Computed values

Within DFT-PBEsol, the band of the O-H stretch of OH bonded to Hf and Si (one mode per cell) at the reacting site before the step Hf-O-H* + Ti(OMe)4 → Hf-O-Ti(OMe)3* + MeOH (earlier: HfCl4 binds at O-H and loses Cl as HCl, then H2O replaces the grafted group's Cl with OH, releasing HCl (three times)) on Q³ α-cristobalite SiO₂(101) surface (4.9 SiOH nm⁻²) (computational cell 1.6 nm² in area) is found to have a d_avg of the bonds involved in the stretching mode of 0.982 Å.